Calculated properties

Calculations on Sc6PtAs2Se3 (C2/m) with r2SCAN yield a maximum ρλ over the transport axes of 40.7 ×10⁻¹⁶ Ω m². Calculations on SrMnZr2N4 (Cmcm) with r2SCAN yield a maximum ρλ over the transport axes of 127 ×10⁻¹⁶ Ω m². With r2SCAN, we obtain for BaPdPtZn (R3m) a maximum ρλ over the transport axes of 34.5 ×10⁻¹⁶ Ω m². With r2SCAN, we obtain for LaZrTaN3 (P21/m) a maximum ρλ over the transport axes of 37.4 ×10⁻¹⁶ Ω m². Calculations on Co3FeS8 (R-3) with r2SCAN yield a maximum ρλ over the transport axes of 37.2 ×10⁻¹⁶ Ω m² and a charge-current spin polarization Pj of 100 %. With r2SCAN, we obtain for Ca3La2Rh2 (C2/m) a maximum ρλ over the transport axes of 45.5 ×10⁻¹⁶ Ω m². Calculations on K3Na2AgF9 (C2/m) with r2SCAN yield a maximum ρλ over the transport axes of 247 ×10⁻¹⁶ Ω m² and a charge-current spin polarization Pj of 100 %. With r2SCAN+rVV10, we obtain for Y3SnTe2 (C2/c) a maximum ρλ over the transport axes of 30.0 ×10⁻¹⁶ Ω m². Calculations on Ca2Ag3Sn (Fmmm) with r2SCAN yield a maximum ρλ over the transport axes of 30.6 ×10⁻¹⁶ Ω m². Calculations on Ba3Rh4Zn2 (C2/m) with r2SCAN yield a maximum ρλ over the transport axes of 77.0 ×10⁻¹⁶ Ω m². With r2SCAN+U+rVV10, we obtain for LiMn3Cl8 (C2/m) a maximum ρλ over the transport axes of 813 ×10⁻¹⁶ Ω m² and a charge-current spin polarization Pj of 100 %. Calculations on LaY2Pd4Ga2 (C2/m) with r2SCAN yield a maximum ρλ over the transport axes of 23.1 ×10⁻¹⁶ Ω m². With r2SCAN, we obtain for CaMg7Ag5 (Imm2) a maximum ρλ over the transport axes of 16.5 ×10⁻¹⁶ Ω m². With r2SCAN, we obtain for LaCoHf2N4 (Cmcm) a maximum ρλ over the transport axes of 44.7 ×10⁻¹⁶ Ω m² and a charge-current spin polarization Pj of -92 %. With r2SCAN, we obtain for NiPtSn2 (P-3m1) a maximum ρλ over the transport axes of 18.0 ×10⁻¹⁶ Ω m². With r2SCAN, we obtain for SmIr3B2 (P6/mmm) a maximum ρλ over the transport axes of 25.1 ×10⁻¹⁶ Ω m². With r2SCAN, we obtain for Sc4Ni2Pt (R-3m) a maximum ρλ over the transport axes of 15.3 ×10⁻¹⁶ Ω m². Calculations on Fe3Rh4In (P4/mmm) with r2SCAN yield a maximum ρλ over the transport axes of 16.4 ×10⁻¹⁶ Ω m² and a charge-current spin polarization Pj of 73 %. Calculations on Ca2MnNi4As3 (P-4m2) with r2SCAN yield a maximum ρλ over the transport axes of 23.5 ×10⁻¹⁶ Ω m². Calculations on AuAs2 (C2/c) with r2SCAN yield a maximum ρλ over the transport axes of 46.2 ×10⁻¹⁶ Ω m². Calculations on La4Sb2PSe (P2/m) with r2SCAN+rVV10 yield a maximum ρλ over the transport axes of 33.4 ×10⁻¹⁶ Ω m². With r2SCAN, we obtain for Nb4AuC3 (P63/mmc) a maximum ρλ over the transport axes of 26.4 ×10⁻¹⁶ Ω m². Calculations on ordered Hf1.5Zr0.5N (C2/m) with r2SCAN yield a maximum ρλ over the transport axes of 19.7 ×10⁻¹⁶ Ω m². Calculations on Cs2TlBi2 (C2/c) with r2SCAN+rVV10 yield a maximum ρλ over the transport axes of 169 ×10⁻¹⁶ Ω m².